Calculated properties

Calculations on a hydrogen interstitial in orthorhombic PtIn3 (space group Cmcm) with r2SCAN meta-GGA yield an interstitial hydrogen binding energy of -0.58 eV, a ΔV_rel(H_i) of 7.8 Å³ and a ΔM_tot of the cell on adding one H atom of 0.00 μB.